First-principles data

monoclinic hafnium oxide (space group P2₁/c, monoclinic), (100) slab, 15.1 Å thick layer / DFT (PBEsol) / E_vac − E_VBM 7.3 eV
RaS₂ (space group C2/c, monoclinic), (010) slab, 4.8 Å thick layer / HSE12s / E_vac − E_VBM 5.7 eV
cesium hexafluoroplatinate(IV) (space group P3̄m1, trigonal), (112̄0) slab, 9.3 Å thick layer / r2SCAN meta-GGA / E_vac − E_VBM 6.5 eV
Rb2NaP (space group P63/mmc), (10-10) surface, 9.1 Å film / sX-LDA / E_vac − E_VBM 2.4 eV
In₂Sb₄Te₉ (space group Cm, monoclinic), free-standing 2D crystal, 2 layers thick / vdW-DF (remark: doubtful) / E_vac − E_VBM 5.0 eV
MgSbSe₂Br (space group C2/m, monoclinic), (110) slab, 11.3 Å thick layer / DFT (PBEsol) / E_vac − E_VBM 5.8 eV
Pb4AsI5 (space group C2/m), (100) surface, 9.6 Å film / DFT-LDA / E_vac − E_VBM 4.9 eV
BaMgY₂O₅ (space group Immm, orthorhombic), (100) slab, 5.6 Å thick layer / HSE12 / E_vac − E_VBM 4.9 eV
In₃AlN₃P (space group Cm, monoclinic), (010) slab, 10.7 Å thick layer / LAK / E_vac − E_VBM 4.6 eV
BaPdO₃ (space group C2/m, monoclinic), (100) slab, 9.7 Å thick layer / r2SCAN meta-GGA / E_vac − E_VBM 4.0 eV
InAl₃As₂Sb₂ (space group P3m1, trigonal), (112̄0) slab, 8.5 Å thick layer / r2SCAN meta-GGA / E_vac − E_VBM 5.2 eV
BiAlO₃ (space group Pcca, orthorhombic), (001) slab, 19.6 Å thick layer / r2SCAN+D4 / E_vac − E_VBM 5.9 eV
TlHfSe₂Cl (space group P2₁/m, monoclinic), (100) slab, 8.2 Å thick layer / HSE06 hybrid DFT / E_vac − E_VBM 6.0 eV
zirconium germanate (space group P2₁/c, monoclinic), (010) slab, 7.0 Å thick layer / r2SCAN meta-GGA / E_vac − E_VBM 7.7 eV
K₂CaSn₂S₄ (space group C2/m, monoclinic), (100) slab, 13.0 Å thick layer / WC / E_vac − E_VBM 3.9 eV
MgZn2SSe2 (space group I-4m2), (100) surface, 6.0 Å film / HSE03 / E_vac − E_VBM 6.3 eV